When BiLaSr2O6 (No. 12) is calculated with r2SCAN + SOC, the r2SCAN gap with the coupling is 2.45 eV.
We ran r2SCAN+U+rVV10 on VKSbI6 (No. 149) and found that its sizes of spin moments (with spin-orbit coupling, V) is 2.68 μB.
When Al5La4Ba (No. 123) is calculated with r²SCAN, the interband ε2 (0.5 eV) is 28, the interband ε2 (0.75 eV) is 24, the interband ε2 (1 eV) is 36, the interband ε2 (1.25 eV) is 42, the interband ε2 (1.5 eV) is 38 and the interband ε2 (2 eV) is 22.
When Tl2Cu(CO3)2 (P21/c) is calculated with r2SCAN + SOC, the orbital moments (spins along [1 0 0.04], Cu) is 0.024 μB and the orbital moments (spins along [0.38 0 1], Cu) is 0.039 μB.
We ran r²SCAN on Ni5ZrSi (No. 123) and found that its mean Bader basin volume (Zr) is 12.1 Å³, its mean Bader basin volume (Ni) is 13.0 Å³ and its mean Bader basin volume (Si) is 10.9 Å³.
When Ga4Rb2O7 (No. 162) is calculated with r2SCAN shifted to the HSE06 gap, the onset of direct absorption at 1 per μm is 4.79 eV, the calculated onset above band gap is 0.06 eV, the onset of direct absorption at 10 per μm is 5.51 eV, the direct absorption at 589 nm is 0.00 per μm and the efficiency of an ideal solar cell 0.5 μm thick by direct absorption is 0.0 %.
We ran r²SCAN on AmScSe3 (No. 63) and found that its mean Bader charge (Sc) is 1.80 e, its mean Bader charge (Am) is 1.65 e and its mean Bader charge (Se) is -1.15 e.
When CuCsBrCl (No. 63) is calculated with r2SCAN+rVV10, the mean electron mass is 0.35 m_e.